Simulation summary

Q: What does r²SCAN give for Bi2Ge2O7 in C2/m?
A: The electron effective mass is 0.50 m0.

Q: What does r²SCAN give for ordered BaSe0.8Te0.2 in I4/m (remark: doubtful)?
A: The electron effective mass is 0.42 m0.

Task: estimate the GGA-PBEsol result for Be2HgZn2Se5 in R3m (+1.5% uniaxial strain along [11-20], other dimensions held).
Answer: electron effective mass 0.11 m0

Task: estimate the N12 result for SO3 in P-421c (at 2 GPa).
Answer: electron effective mass 0.87 m0

Task: estimate the r²SCAN result for HgMg6Te7 in I-4m2.
Answer: electron effective mass 0.26 m0

Q: What does rVV10 give for C8H6Se2 in P21/c (at 3 GPa) (remark: doubtful: two programs disagree under rVV10)?
A: The electron effective mass is 1.65 m0.

Task: estimate the r²SCAN result for MgZnPbMnO6 in R3 (remark: doubtful: the result may have an error that comes from the set-up or the analysis).
Answer: electron effective mass 1.15 m0

Task: estimate the LDA (VWN) result for LiNbFeSn in F-43m.
Answer: electron effective mass 0.41 m0

Q: What does HISS give for C8H10Sb2 in P21/c?
A: The electron effective mass is 0.59 m0.

Q: What does HSE give for ordered CsLaTe0.5Se1.5 in P3m1?
A: The electron effective mass is 0.54 m0.

Task: estimate the HSE result for LiAgC2 in P-6m2.
Answer: electron effective mass 0.35 m0

Task: estimate the HISS result for 9R-zinc(II) sulfide.
Answer: electron effective mass 0.21 m0
Experiment gives ZnS (hexagonal (C6v)) an electron mass of 0.28 m_e (single crystal).

Task: estimate the LAK result for Ga4Al3Sb2As5 in Imm2.
Answer: electron effective mass 0.12 m0

Q: What does r2SCAN+D3(BJ)-ATM give for C4H9NO4Se in Pc (at 4.5 GPa)?
A: The electron effective mass is 1.89 m0.

Q: What does WC give for SrMnF6 in P312 (remark: doubtful)?
A: The electron effective mass is 8.50 m0.

Task: estimate the WC result for Sr2Lu2O5 in P4/mmm.
Answer: electron effective mass 0.36 m0

Q: What does r²SCAN give for ordered In0.6Al0.3Ga0.1P in Pm (-3% biaxial strain in the (100) plane)?
A: The electron effective mass is 0.39 m0.

Task: estimate the r²SCAN result for GeS2 (germanium(IV) sulfide) in I-42d (+2% biaxial strain in the (100) plane, other dimensions held).
Answer: electron effective mass 0.82 m0

Q: What does GGA-PBEsol give for Mg2LiAlSe4 in I-42m?
A: The electron effective mass is 0.21 m0.

Q: What does PBEsol+U give for BaPbSn2O6 in Amm2?
A: The electron effective mass is 0.29 m0.

Q: What does r2SCAN+D3(BJ) give for ordered Hf0.5Zr0.5S1.75Se0.25 in P3m1 (-1% uniaxial strain along [0001])?
A: The electron effective mass is 0.70 m0.

Task: estimate the DFT-LDA result for LaCN2Cl in P21/m (-3.6% biaxial strain in the (001) plane).
Answer: electron effective mass 1.14 m0

Task: estimate the r²SCAN result for AgC2N3 in Pnma (+2.4% biaxial strain in the (100) plane).
Answer: electron effective mass 0.83 m0

Task: estimate the WC result for Li2HCl in R-3m (+1% biaxial strain in the (0001) plane).
Answer: electron effective mass 0.47 m0